DFT results

Q: What does HSE06 hybrid DFT give for weberite-type La$_3$TaO$_7$?
A: The volume per atom is 15.0 Å³ per atom.